DFT results

According to DFT-PBEsol, a (100) slab of FeAlF5 (space group Immm, orthorhombic) (7.2-Å-thick slab) has a mean nearest-neighbor separation of 1.812 Å, a separation of the film's two opposite outermost atomic planes of 5.768 Å and a shortest nearest-neighbor distance of 1.717 Å.
According to DFT-PBEsol, ScSbSTe2 (space group R3m) has a theoretical band gap E_g of 0.00 eV.